Formula, Case, Theory, Remark, Result
solid-phase Fe3(CO)9S2, 2 formula units per primitive cell of the P-1 molecular crystal, PBE0-D4//rev-vdW-DF2, "the same calculation in rev-vdW-DF2 missed its lab check on differences between like compounds; melting and decomposition are ignored; this method overstates metal-organics' vapor pressures, on average over tenfold; a very soft mode may overstate the entropy and pressure", log10 of the vapor pressure in Pa (0 °C) -1.0; log10 of the vapor pressure in Pa (25 °C) 0.7; log10 of the vapor pressure in Pa (50 °C) 2.0; log10 of the vapor pressure in Pa (100 °C) 4.2; sublimation temperature at a vapor pressure of 1 Torr 325 K
atomic nitrogen on clean a-HfO2, at an adsorbate coverage of 0.84 per square nanometre, ωB97M-V//r2SCAN+rVV10, "not checked against measurements; one small patch, and a learned potential made the glass; a bond of the surface opens", adsorption energy (negative if bound) -1.86 eV; adsorption energy (against half a free N2 molecule) 3.14 eV
a 6-layer stack of WSe2 in AbA BcB AbA CaC BcB CaC stacking, "sites lettered from the bottom, anions in capitals", HSE06 on r2SCAN+rVV10 geometries, not checked against measurements, share of the conduction band minimum on layer 5 from the bottom 36 %; share of the conduction band minimum on layer 6 from the bottom 12 %
polar orthorhombic (Pca21) Hf0.5Zr0.5O2 with Zn on 6.25% of the cation sites and W on 6.25% of the cation sites, "mechanically free, single SQS configuration Hf14Zr14Zn2W2O64, uniform polarization flip, spacer layers turn polar and polar layers turn into spacers", r2SCAN+rVV10, not checked against measurements, "energy of the reversed state relative to the start, with the dopants left in place 6.8 meV per formula unit; spontaneous polarization (half the charge switched along c) 53.1 μC/cm²"